rhombohedral TbAu₃Al₇ (R3̄c, no. 167) / r2SCAN / plasma energy ħω_p 3.56 eV / Fermi velocity v_F (rms) 7.01 ×10⁵ m/s / ρ_0 × λ 28.5 ×10⁻¹⁶ Ω m² / ħω_p,min 2.13 eV / ω_p,max 4.10 eV / resistivity scaling figure of merit ρλ for the best axis 22.2 ×10⁻¹⁶ Ω m²
hexagonal YCuGa (P6̄m2, no. 187) / r2SCAN / plasma energy ħω_p 4.80 eV / Fermi velocity v_F (rms) 5.77 ×10⁵ m/s / ρ_0 × λ 13.2 ×10⁻¹⁶ Ω m² / ħω_p,min 3.88 eV / ω_p,max 6.25 eV / resistivity scaling figure of merit ρλ for the best axis 7.38 ×10⁻¹⁶ Ω m²
tetragonal YMg₄Zn₂ (P4₂/mnm, no. 136) / r2SCAN / plasma energy ħω_p 3.80 eV / Fermi velocity v_F (rms) 5.40 ×10⁵ m/s / ρ_0 × λ 20.2 ×10⁻¹⁶ Ω m² / ħω_p,min 3.50 eV / ω_p,max 4.33 eV / resistivity scaling figure of merit ρλ for the best axis 17.1 ×10⁻¹⁶ Ω m²
tetragonal NpRh₂Si₂ (I4/mmm, no. 139) / r2SCAN / plasma energy ħω_p 3.50 eV / Fermi velocity v_F (rms) 3.82 ×10⁵ m/s / ρ_0 × λ 16.6 ×10⁻¹⁶ Ω m² / ħω_p,min 3.15 eV / ω_p,max 4.11 eV / resistivity scaling figure of merit ρλ for the best axis 12.9 ×10⁻¹⁶ Ω m²
tetragonal Y₃TaRu₄ (P4/mmm, no. 123) / r2SCAN / plasma energy ħω_p 5.02 eV / Fermi velocity v_F (rms) 7.23 ×10⁵ m/s / ρ_0 × λ 14.3 ×10⁻¹⁶ Ω m² / ħω_p,min 4.13 eV / ω_p,max 5.41 eV / resistivity scaling figure of merit ρλ for the best axis 12.4 ×10⁻¹⁶ Ω m²
monoclinic Y₂Cu₃Zn (Cm, no. 8) / r2SCAN / plasma energy ħω_p 3.97 eV / Fermi velocity v_F (rms) 4.13 ×10⁵ m/s / ρ_0 × λ 14.4 ×10⁻¹⁶ Ω m² / ħω_p,min 3.18 eV / ω_p,max 4.82 eV / resistivity scaling figure of merit ρλ for the best axis 11.5 ×10⁻¹⁶ Ω m²
trigonal Gd₂Pd₃PtSn₂ (P3m1, no. 156) / r2SCAN / plasma energy ħω_p 4.83 eV / Fermi velocity v_F (rms) 6.14 ×10⁵ m/s / ρ_0 × λ 13.8 ×10⁻¹⁶ Ω m² / ħω_p,min 3.39 eV / ω_p,max 5.41 eV / resistivity scaling figure of merit ρλ for the best axis 11.5 ×10⁻¹⁶ Ω m²
tetragonal MnFeCo₂ (P4/mmm, no. 123) / r2SCAN / plasma energy ħω_p 4.30 eV / Fermi velocity v_F (rms) 4.14 ×10⁵ m/s / ρ_0 × λ 14.3 ×10⁻¹⁶ Ω m² / ħω_p,min 4.28 eV / ω_p,max 4.35 eV / resistivity scaling figure of merit ρλ for the best axis 14.1 ×10⁻¹⁶ Ω m²
monoclinic Tl₅SbSe₆ (C2/m, no. 12) / r²SCAN+rVV10 / plasma energy ħω_p 1.61 eV / Fermi velocity v_F (rms) 3.84 ×10⁵ m/s / ρ_0 × λ 77.3 ×10⁻¹⁶ Ω m² / ħω_p,min 1.33 eV / ω_p,max 1.94 eV / resistivity scaling figure of merit ρλ for the best axis 56.7 ×10⁻¹⁶ Ω m²
orthorhombic NbMo₃B₄ (Amm2, no. 38) / r2SCAN / plasma energy ħω_p 5.06 eV / Fermi velocity v_F (rms) 5.19 ×10⁵ m/s / ρ_0 × λ 11.0 ×10⁻¹⁶ Ω m² / ħω_p,min 5.03 eV / ω_p,max 5.08 eV / resistivity scaling figure of merit ρλ for the best axis 10.5 ×10⁻¹⁶ Ω m²
monoclinic EuBiO₂(NO₃) (Cm, no. 8) / r2SCAN / plasma energy ħω_p 0.25 eV / Fermi velocity v_F (rms) 0.27 ×10⁵ m/s / ρ_0 × λ 270 ×10⁻¹⁶ Ω m² / ħω_p,min 0.22 eV / ω_p,max 0.30 eV / resistivity scaling figure of merit ρλ for the best axis 226 ×10⁻¹⁶ Ω m²
orthorhombic Ba₆Au₅As (Immm, no. 71) / r2SCAN / plasma energy ħω_p 2.68 eV / Fermi velocity v_F (rms) 3.60 ×10⁵ m/s / ρ_0 × λ 27.0 ×10⁻¹⁶ Ω m² / ħω_p,min 2.52 eV / ω_p,max 2.98 eV / resistivity scaling figure of merit ρλ for the best axis 21.7 ×10⁻¹⁶ Ω m²
PrPtSn (P-62m) / r2SCAN / plasma energy ħω_p 2.45 eV / Fermi velocity v_F (rms) 4.33 ×10⁵ m/s / ρ_0 × λ 36.5 ×10⁻¹⁶ Ω m² / ħω_p,min 1.97 eV / ω_p,max 3.20 eV / resistivity scaling figure of merit ρλ for the best axis 21.5 ×10⁻¹⁶ Ω m²
Sr2PtAuAl4 (Amm2) / r2SCAN / plasma energy ħω_p 4.39 eV / Fermi velocity v_F (rms) 6.20 ×10⁵ m/s / ρ_0 × λ 16.8 ×10⁻¹⁶ Ω m² / ħω_p,min 3.61 eV / ω_p,max 4.99 eV / resistivity scaling figure of merit ρλ for the best axis 14.2 ×10⁻¹⁶ Ω m²
orthorhombic Y₄SiSe₃ (Cmmm, no. 65) / r2SCAN / plasma energy ħω_p 4.04 eV / Fermi velocity v_F (rms) 6.62 ×10⁵ m/s / ρ_0 × λ 21.1 ×10⁻¹⁶ Ω m² / ħω_p,min 3.93 eV / ω_p,max 4.13 eV / resistivity scaling figure of merit ρλ for the best axis 20.6 ×10⁻¹⁶ Ω m²
orthorhombic YMg₁₄Sb (Amm2, no. 38) / r2SCAN / plasma energy ħω_p 3.89 eV / Fermi velocity v_F (rms) 5.79 ×10⁵ m/s / ρ_0 × λ 20.5 ×10⁻¹⁶ Ω m² / ħω_p,min 3.10 eV / ω_p,max 4.33 eV / resistivity scaling figure of merit ρλ for the best axis 16.8 ×10⁻¹⁶ Ω m²